DFT results

Compound, Space group, Case, Functional, "Near-Fermi-level density of states (DOS, window half-width ≈ 0.2 eV) [states/eV per atom]", Near-EF spin polarization [%], Maximum local spin moment [μ_B]
rhombohedral Zn2Co3Nb2, R-3m, "(0001) surface, 19.0 Å thick", BLYP, 0.526, 15.64, 0.853